1. Ti at the coincidence interface of Ir(111) with O-terminated α-quartz SiO2(0001), most stable site, one solute atom per 0.83 nm², matched at 13:4 surface cells, rotated by 13.9°, SiO2 strained by -0.4% and -0.4%: DFT-r2SCAN (remark: an idealized interface, with no sites tried inside the SiO2; the partner has distorted) solute-to-nearest-O distance for the Ti solute 1.88 angstrom, solute-to-nearest-Ir distance for the Ti solute 2.41 angstrom, Bader charge of solute Ti 2.03 e, atomic volume of the Ti solute (Voronoi) 11.3 Å3
2. Ti segregant at the O-terminated Cu(111)/SiO2(0001) coincidence interface (SiO2 as α-quartz), most stable site, solute coverage 1 atom per 0.66 nm², 4:1 coincidence cell, 0° rotation, SiO2 strained 2.8% and 2.8%: DFT-r2SCAN (remark: an idealized interface, with no sites tried inside the SiO2) solute-to-nearest-O distance for the Ti solute 1.79 angstrom, solute-to-nearest-Cu distance for the Ti solute 2.46 angstrom, Bader charge of solute Ti 1.99 e, Hirshfeld magnetic moment on the Ti solute atom 0.00 μ_B, atomic volume of the Ti solute (Voronoi) 11.4 Å3